First-principles data

BaSr₂O₃ (P-3m1) by DFT-r2SCAN → mean atomic volume 18 A^3/atom
SrSn₃ (R-3m) by DFT-r2SCAN → theoretical density 6.21 g/cm^3, energy relative to competing phases 63 meV atom⁻¹, atomization energy per atom 3.28 eV/atom, DOS(E_F) 0.41 per eV per atom
ZnC₂Se₂O₆F₆ (R-3) by HSE06+D3 → calculated E_g^dir 5.98 eV, calculated energy gap including spin-orbit interaction 5.71 eV, theoretical density 3.12 g/cm^3, energy relative to competing phases 408 meV atom⁻¹
cubic boron monoarsenide, (110) surface by r2SCAN+rVV10 → semilocal EA 3.88 eV, ionisation energy I at the semilocal level 5.22 eV
NdCu4Ag (F-43m), (111) surface by DFT-r2SCAN → E_surf 1.4 J m-2
zinc blende ZnS (F-43m) by HSE06+D3 → calculated E_g^dir 3.46 eV, theoretical density 4.20 g/cm^3, energy relative to competing phases -541 meV atom⁻¹ [observed: band gap 3.6 eV (sphalerite, at Γ), density 4.09 g/cm³ (α, cubic, 293 K)]
orthorhombic lead zirconium oxide, scandium on the zirconium site by derived from HSE06, and from the study of a defect (r2SCAN, against HSE06's band edges, with one trapped carrier's self-interaction removed) → depth of the dopant acceptor level from the nearest band edge 0.37 eV
Mg₂InN (P6₃/mmc) by DFT-HSE06 → mean atomic volume 17 A^3/atom
Fe₇Ge₃ (C2/m) by r2SCAN+rVV10 → maximum magnetic moment on an individual atom 2.77 Bohr magnetons, magnetization 1.71 T, magnitude of the spin polarisation P at the Fermi energy 30 %, energy of the lowest non-ferromagnetic order relative to the ferromagnetic state 37 meV per magnetic atom
clinoenstatite (magnesium metasilicate) (P2₁/c), sulfur interstitial by r2SCAN, against HSE06's band edges → donor energy level below the bottom of the conduction band 4.28 eV, deepest defect level measured from the nearest band edge 2.59 eV
Ag₄Hg₃Sn₂Se₉ (P1) by r2SCAN+rVV10 → theoretical density 6.79 g/cm^3, energy relative to competing phases 28 meV atom⁻¹, atomization energy per atom 2.81 eV/atom
RbCa2Ta3O10 (P4/mmm) by DFT-HSE06 → calculated E_g^dir 4.10 eV
Ti₃Ir₃Al₂ (R-3m) by DFT-r2SCAN → magnetization M 0.2 μB per atom
Co₂AlGe₂ (P-3m1) by DFT-r2SCAN → calculated band gap 0.0 eV
Ni₃Ge₂ (R-3m) by DFT-r2SCAN → shear modulus G 74 GPa, elastic modulus 192 GPa
Sc₃InS (Pnma), (001) surface by r2SCAN+rVV10 → E_surf 1.4 J m-2
Sr₇ZnTa₃₂O₈₈ (P312) by DFT-r2SCAN → theoretical density 7.84 g/cm^3, energy relative to competing phases 8 meV atom⁻¹, atomization energy per atom 7.23 eV/atom
Ca₂VO₃ (P-3m1) by DFT-HSE06 → calculated E_g^dir 3.15 eV, theoretical density 4.04 g/cm^3, energy relative to competing phases 19 meV atom⁻¹
10H-carborundum (P3m1) by DFT-r2SCAN → heat of formation -0.3 eV/atom [observed: SiC (3C, F-43m): formation enthalpy -62.7 kJ/mol, or -0.325 eV/atom (298 K)]
ordered In₁.₅Al₀.₅O₃ (R-3), ion: Cu, by: interstitial, directions: 1 by a learned potential (on structures that it relaxed and DFT didn't) → MLIP migration barrier of interstitial Cu along the lowest-energy path 0.73 eV
Zr₄BN₃ (Pm-3m), neutral nitrogen vacancy by DFT-r2SCAN → vacancy-induced change in total magnetic moment 0.00 Bohr magnetons
PrNiGe₃ (Cmmm) by DFT-r2SCAN → heat of formation -0.6 eV/atom
chalcopyrite copper aluminium diselenide, (110) surface by RPBE (remark: relaxed again to a volume 10% larger than its try's) → energy of adsorption of CO (GGA-RPBE) -0.49 eV
NaInSe₂ (I-42d), (211) surface by r2SCAN+rVV10 → E_surf 0.5 J m-2